Sr3Ta6Si4O26 [P-62m], N on O's site, site 3g at 0.71 0 0.5 / r2SCAN with HSE06 band edges (remark: further charges may be stable) / unpaired electron number in the q = +3 state: 0.00 / unpaired electron number in the q = +2 state: 1 / unpaired electron number in the q = +1 state: 2 / unpaired electron number in the q = -1 state: 0.00
tetragonal MgGa<sub>2</sub>SnAs<sub>4</sub> [I-42m, no. 121], V<sub>As</sub> center / r2SCAN+rVV10 with HSE06 band edges / unpaired electron number in the q = +1 state: 0.00 / unpaired electron number in the q = 0 state: 1 / unpaired electron number in the q = -1 state: 0.00
trigonal Mg<sub>2</sub>CdO<sub>3</sub> [P-3m1, no. 164], V<sub>O</sub> center, site 2d at 1/3 2/3 0.81 / r2SCAN with HSE06 band edges (remark: further charges may be stable) / unpaired electron number in the q = +2 state: 0.00 / unpaired electron number in the q = +1 state: 1 / unpaired electron number in the q = 0 state: 0.00
monoclinic RbBaScSi<sub>3</sub>O<sub>9</sub> [P2<sub>1</sub>/c, no. 14], V<sub>Ba</sub> center / r2SCAN with HSE06 band edges (remark: further charges may be stable) / unpaired electron number in the q = -1 state: 1 / unpaired electron number in the q = -2 state: 0.00
h-BN [P6<sub>3</sub>/mmc, no. 194], N<sub>B</sub> center / r2SCAN+rVV10 with HSE06 band edges (remark: further charges may be stable; The perfect crystal gains by a distortion that a defect or a carrier set off in another calculation, so it is probably unstable at 0 K, and these numbers are for the undistorted form) / unpaired electron number in the q = +2 state: 0.00 / unpaired electron number in the q = +1 state: 1 / unpaired electron number in the q = 0 state: 0.00
orthorhombic perovskite CaZrS<sub>3</sub>, Zr<sub>i</sub> center / r2SCAN with HSE06 band edges (remark: further charges may be stable) / unpaired electron number in the q = +4 state: 0.00 / unpaired electron number in the q = +3 state: 1 / unpaired electron number in the q = +1 state: 1
pyrochlore Y2Ge2O7 [Fd-3m], Fe on Y's site / r2SCAN with HSE06 band edges / unpaired electron number in the q = +1 state: 4 / unpaired electron number in the q = 0 state: 5 / unpaired electron number in the q = -1 state: 4
zinc-blende InP [F-43m, no. 216], Zr<sub>In</sub> center / r2SCAN+rVV10 with HSE06 band edges (remark: further charges may be stable) / unpaired electron number in the q = +1 state: 0.00 / unpaired electron number in the q = 0 state: 1
orthorhombic LaMg<sub>2</sub>NbN<sub>4</sub> [Pmn2<sub>1</sub>, no. 31], Nb<sub>Mg</sub> center / r2SCAN with HSE06 band edges / unpaired electron number in the q = +3 state: 0.00 / unpaired electron number in the q = +2 state: 1 / unpaired electron number in the q = +1 state: 2
MgHg3Se4 [P-43m], Ce on Hg's site / r2SCAN+rVV10 with HSE06 band edges (remark: further charges may be stable) / unpaired electron number in the q = +1 state: 1
YPS4 [I41/acd], S vacancy, site 32g at 0.09 0.11 0.0 / r2SCAN with HSE06 band edges (remark: further charges may be stable) / unpaired electron number in the q = +2 state: 0.00 / unpaired electron number in the q = +1 state: 1 / unpaired electron number in the q = 0 state: 0.00
monoclinic SiSe<sub>2</sub> [P2<sub>1</sub>/c, no. 14], V<sub>Se</sub> center, site 4e at 0.49 0.19 0.73 / r2SCAN+rVV10 with HSE06 band edges / unpaired electron number in the q = +2 state: 0.00 / unpaired electron number in the q = 0 state: 0.00 / unpaired electron number in the q = -1 state: 1 / unpaired electron number in the q = -2 state: 0.00